Simulation summary

* a-In2O3, In atom (bonded to 5 O; to 6 O without the defect; 2.45 Å from the defect) at an O vacancy holding two H (charge +2; as one H on metal and a hydroxyl; the missing O was bonded to 3 In; nearest metals In at 2.2 Å, In at 2.3 Å, In at 2.4 Å, In at 3.2 Å and In at 3.2 Å): r2SCAN (remark: not checked against measurements; a learned potential made the glass; without the cell's charged background, about 0.2 eV higher per unit of positive charge; with the core hole its sign may differ) In 1s XPS binding energy shift (initial-state approximation) referenced to the mean of all In sites in the defect-free film 0.67 eV, initial-state In 1s core-level binding energy shift relative to the same atom in the defect-free structure 0.43 eV
* amorphous In-Ga-Zn-O (In:Ga:Zn = 2:1:3), In atom (with a share of the trapped electrons; neighbours O at 2.07, 2.21, 2.34 and 2.47 Å; nearest metal In at 2.72 Å; 2.84 Å from the defect) at interstitial H (charge -1; as a hydroxyl; nearest metals Ga at 2.3 Å, Zn at 2.6 Å, Ga at 2.6 Å, In at 2.8 Å and In at 2.8 Å): r2SCAN (remark: not checked against measurements; a learned potential made the glass; metals trap two of the electrons, and in HSE06 such forms are almost never as stable as charge +1; includes a lasting rearrangement of the glass; without the cell's charged background, about 0.2 eV higher per unit of positive charge; with the core hole its sign may differ) In 1s XPS binding energy shift (initial-state approximation) referenced to the mean of all In sites in the defect-free film 0.38 eV, initial-state In 1s core-level binding energy shift relative to the same atom in the defect-free structure 0.07 eV
* indium gallium oxide (amorphous, 3 In per 1 Ga), In atom (neighbours O at 2.00, 2.04, 2.10 and 2.14 Å; nearest metal Ga at 3.25 Å; 2.12 Å from the defect) at an O vacancy (charge +2; the missing O was bonded to 3 In and 1 Ga; nearest metals In at 2.1 Å, In at 2.2 Å, In at 2.6 Å, Ga at 2.6 Å and In at 3.6 Å): r2SCAN (remark: not checked against measurements; a learned potential made the glass; without the cell's charged background, about 0.2 eV higher per unit of positive charge; with the core hole its sign may differ) In 1s XPS binding energy shift (initial-state approximation) referenced to the mean of all In sites in the defect-free film 0.46 eV, initial-state In 1s core-level binding energy shift relative to the same atom in the defect-free structure 0.72 eV
* amorphous In-Ga-Zn oxide (In:Ga:Zn = 5:1:3), In atom (with a share of the trapped electrons; neighbours O at 2.07, 2.17, 2.21 and 2.23 Å; nearest metal Zn at 3.04 Å; 1.83 Å from the defect) at an O vacancy with one H 3.8 Å away (charge -1; as H on metal; the missing O was bonded to 1 Ga and 2 Zn; the metals nearest to the vacant site are In at 1.6 Å, In at 1.8 Å, Zn at 1.9 Å, Zn at 3.5 Å and In at 3.6 Å): r2SCAN (remark: not checked against measurements; a learned potential made the glass; it may ionize in a larger cell; metals trap two of the electrons, and in HSE06 such forms are almost never as stable as charge +1; without the cell's charged background, about 0.2 eV higher per unit of positive charge; with the core hole its sign may differ) In 1s XPS binding energy shift (initial-state approximation) referenced to the mean of all In sites in the defect-free film 0.07 eV, initial-state In 1s core-level binding energy shift relative to the same atom in the defect-free structure -0.24 eV
* amorphous In-Ga-Zn oxide (In:Ga:Zn = 5:1:6), In atom (bonded to 6 O; 3.92 Å from the defect) at an O vacancy holding two H (charge 0; as two H on metals; the missing O was bonded to 4 Zn; nearest metals Zn at 1.9 Å, Zn at 1.9 Å, Zn at 1.9 Å, Zn at 2.2 Å and Ga at 3.5 Å): r2SCAN (remark: not checked against measurements; a learned potential made the glass; with the core hole its sign may differ) In 1s XPS binding energy shift (initial-state approximation) referenced to the mean of all In sites in the defect-free film 0.21 eV, initial-state In 1s core-level binding energy shift relative to the same atom in the defect-free structure -0.23 eV
* amorphous In-Ga-Zn-O (In:Ga:Zn = 3:2:1), In atom (bonded to 4 O; to 5 O without the defect; 2.21 Å from the defect) at an O vacancy (charge +2; the missing O was bonded to 1 In, 1 Ga and 1 Zn; nearest metals Ga at 2.1 Å, Zn at 2.1 Å, In at 2.2 Å, Ga at 3.1 Å and Ga at 3.3 Å): r2SCAN (remark: not checked against measurements; a learned potential made the glass; without the cell's charged background, about 0.2 eV higher per unit of positive charge; with the core hole its sign may differ) In 1s XPS binding energy shift (initial-state approximation) referenced to the mean of all In sites in the defect-free film 0.54 eV, initial-state In 1s core-level binding energy shift relative to the same atom in the defect-free structure 0.70 eV
* amorphous In-Ga-Zn-O (In:Ga:Zn = 3:1:1), In atom (bonded to 6 O; to 5 O without the defect; 3.71 Å from the defect) at an O vacancy holding one H (charge -1; as H on metal; the missing O was bonded to 2 In and 2 Zn; nearest metals Zn at 1.7 Å, In at 1.9 Å, Zn at 2.2 Å, In at 2.4 Å and Zn at 3.3 Å): r2SCAN (remark: not checked against measurements; a learned potential made the glass; it may ionize in a larger cell; metals trap two of the electrons, and in HSE06 such forms are almost never as stable as charge +1; without the cell's charged background, about 0.2 eV higher per unit of positive charge; with the core hole its sign may differ) In 1s XPS binding energy shift (initial-state approximation) referenced to the mean of all In sites in the defect-free film 0.05 eV, initial-state In 1s core-level binding energy shift relative to the same atom in the defect-free structure 0.08 eV
* indium gallium oxide (amorphous, 2 In per 1 Ga), In atom (bonded to 6 O; 1.81 Å from the defect) at an O vacancy (charge +2; the missing O was bonded to 2 In and 2 Ga; nearest metals In at 1.8 Å, Ga at 2.1 Å, In at 2.2 Å, Ga at 2.6 Å and Ga at 3.4 Å): r2SCAN (remark: not checked against measurements; a learned potential made the glass; includes a lasting rearrangement of the glass; without the cell's charged background, about 0.2 eV higher per unit of positive charge; with the core hole its sign may differ) In 1s XPS binding energy shift (initial-state approximation) referenced to the mean of all In sites in the defect-free film -0.18 eV, initial-state In 1s core-level binding energy shift relative to the same atom in the defect-free structure -0.08 eV